formula; symmetry; theory; result
rhombohedral ZrCo4Ga3; R-3m; r2SCAN; "plasma frequency 2.83 eV; r.m.s. Fermi speed 3.74 ×10⁵ m/s; product of electrical resistivity ρ and carrier mean free path λ 25.1 ×10⁻¹⁶ Ω m²; min. plasma freq. 1.87 eV; largest intraband plasma frequency 3.21 eV; ρλ product along the best axis 20.5 ×10⁻¹⁶ Ω m²"
C16H8F4N2S2; P21/c; r²SCAN+rVV10 shifted to the HSE06 gap; "optical absorption edge at 1 μm⁻¹ (direct transitions only) 3.93 eV; calculated excess of the optical onset over the energy gap 0.12 eV; optical absorption edge at 10 μm⁻¹ (direct transitions only) 3.94 eV; direct absorption coefficient at 589 nm 0.00 per μm; maximum theoretical PV efficiency for a 0.5-micrometer-thick absorber (direct absorption only) 0.1 %"